Simulation summary

Formula & Space group & Functional & Unscreened plasma frequency [eV] & Square root of the mean-square Fermi velocity [×10⁵ m/s] & Product of resistivity and mean free path [×10⁻¹⁶ Ω m²] & Lowest plasma frequency ω$_p$ [eV] & Highest plasma frequency ω$_p$ in any direction [eV] & Best-axis ρλ [×10⁻¹⁶ Ω m²] \\
\hline
CInTi$_2$Zr & P4/mmm, No. 123 & r²SCAN & 2.87 & 3.44 & 21.4 & 2.85 & 2.91 & 21.0 \\
In$_4$Rh$_5$Zn & P4/mmm, No. 123 & r²SCAN & 4.47 & 7.62 & 21.2 & 4.04 & 4.67 & 19.3 \\